KLiWO₄ in I4̄ was studied in HSE03, where its electron band mass equals 0.74 m_0.
Rb₂AgLaCl₆ in Fm3̄m (+0.75% biaxial strain in the (110) plane) was studied in PBEsol, where its E_strained − E_unstrained equals 0.244 meV/atom and its average in-plane stress (tensile positive) equals 0.209 GPa.
Within BLYP+D3(BJ), Mg3SSeTe in Imm2 is found to have an electron band mass of 0.23 m_0.
Within PBEsol, Mn₃Ge in Pm3̄m (spins parallel) is found to have an average volume per atom of 11.6 Å³/atom.
C₂H₃P₅O₂ in P2₁2₁2₁ was studied in rVV10, where its ρ equals 1.892 g/cc, its average nearest-neighbor distance equals 1.434 Å, its a-axis length equals 3.972 Å, its lattice constant b equals 10.43 Å, its length of lattice vector c equals 18.13 Å and its mean distance between the P site and its first-shell neighbors equals 1.841 Å.
Within Stillinger-Weber (force field), Zn₅Hg₂Se₇ in R3m (remark: without LO-TO splitting) is found to have a highest phonon wavenumber at q = 0 (without LO–TO splitting) of 329 1/cm.
Ca₂PtCuAl₄ in Amm2 (on the lattice of Ba2PtCuAl4) was studied in r²SCAN, where its electronic DOS in a window of about ±0.2 eV centered on the Fermi energy equals 0.431 states/eV per atom, its modulus of rigidity (Hill average) equals 19.67 GPa, its Young's modulus (Voigt–Reuss–Hill average) equals 43.14 GPa, its ν_VRH equals 0.097, its polycrystalline P-wave velocity equals 3.383 km s⁻¹ and its transverse elastic wave velocity in the polycrystal equals 2.261 km s⁻¹.
Within r²SCAN, Cr2VNb2N5 in P-1 (P-1 order) is found to have an average volume per atom of 9.8 Å³/atom.
Nb₂FeZn in P4/mmm was studied in HSE06 (remark: doubtful: it includes the strain energy of another functional's geometry), where its formation energy equals 0.31 eV/atom.
Sc₄Pt₂PdLi in R3̄m was studied in r²SCAN, where its electronic DOS in a window of about ±0.2 eV centered on the Fermi energy equals 0.714 states/eV per atom.
Within PBEsol, Mg₃Hg₂SeTe₄ in R3m (-2% biaxial strain in the (0001) plane) is found to have an electron band mass of 0.06 m_0.
Within HSE06, Hf₄Zr₄CN in C2/m is found to have an electronic DOS in a window of about ±0.2 eV centered on the Fermi energy of 0.588 states/eV per atom.
Ba7Sb3N2 in I4/mmm (at 3 GPa) was studied in r²SCAN, where its a-axis length equals 5.255 Å, its length of lattice vector c equals 28.72 Å, its ρ equals 5.672 g/cc, its average nearest-neighbor distance equals 2.924 Å, its smallest first-neighbour distance of barium equals 2.628 Å and its maximum distance from Ba to its first-shell neighbors equals 2.978 Å.
Within r²SCAN, Sc₄SiTe₃ in Pm3̄m is found to have a B0 of 72 GPa.
Within PBEsol, GeSi₁₃ in Cm (+1.6% uniaxial strain along [010]) is found to have a calculated E_gap of 0.31 eV.
Within r²SCAN, Sc₄S₂SeTe₃ in Imm2 is found to have a formation energy of -1.32 eV/atom.
Cd₃Pb₄S₃Se₄ in R3m was studied in HSE06, where its calculated E_gap equals 1.10 eV.
TiRhP in Pnma was studied in r²SCAN, where its formation energy equals -1.26 eV/atom.
Within rVV10, Bi₄SeS₂ in R3̄m is found to have a formation energy of -0.31 eV/atom.
Within PET-OMat-S (machine-learned potential), Sr4SbAsBr2 in P21/m is found to have a modulus of rigidity (Hill average) of 12.22 GPa, a Young's modulus (Voigt–Reuss–Hill average) of 30.95 GPa, a ν_VRH of 0.266, a polycrystalline P-wave velocity of 3.072 km s⁻¹, a transverse elastic wave velocity in the polycrystal of 1.735 km s⁻¹ and a Debye temperature from elastic constants of 173.8 K.
Ba₃Mg₂Cu₂Sb₄ in P3̄m1 was studied in HSE06, where its calculated lowest direct band-gap energy E_dir equals 1.256 eV and its directionally averaged hole effective mass (harmonic mean) equals 0.165 m_0.
HfTiZr₄Si₄ in P4/m (+1% biaxial strain in the (001) plane) was studied in MGGAC, where its electronic DOS in a window of about ±0.2 eV centered on the Fermi energy equals 0.751 states/eV per atom.
Within r²SCAN, Sn₅S₄Se in I4/m is found to have an average volume per atom of 25.2 Å³/atom.
ScGa2AlN4 in Pmm2 was studied in PBEsol, where its B0 equals 176 GPa.
Within r²SCAN, Mg3Hg2Zn3S8 in P3m1 is found to have a calculated lowest direct band-gap energy E_dir of 1.431 eV.
Within WC, TaFe₂ in Fd3̄m is found to have a net spin moment of 0.89 μB per atom.
Ta₄Os₂NiPdSn₄ in I4̄ (+3% biaxial strain in the (001) plane, other dimensions held) was studied in PBEsol, where its E_strained − E_unstrained equals 39.50 meV/atom and its average in-plane stress (tensile positive) equals 10.26 GPa.
LaGa2Si2 in P-3m1 was studied in PBEsol, where its lowest zone-center optical phonon frequency (negative if imaginary) equals 85.67 1/cm.
W₃S₅Se in P3m1 was studied in GFN1-xTB (tight binding) (remark: doubtful: it relaxed to a cell whose proportions differ from the given one's by over 8%; without LO-TO splitting), where its highest phonon wavenumber at q = 0 (without LO–TO splitting) equals 445 1/cm.
CuMg₅ in P4/mmm was studied in PBEsol, where its formation energy equals -0.01 eV/atom.
RhPt₇ in Fm3̄m was studied in GAM, where its electronic DOS in a window of about ±0.2 eV centered on the Fermi energy equals 2.169 states/eV per atom.
Within HSE06, MgSe in R3m is found to have a calculated E_gap of 3.65 eV. Experiment gives MgSe (zincblende, F-43m) a band gap of 4.0 eV.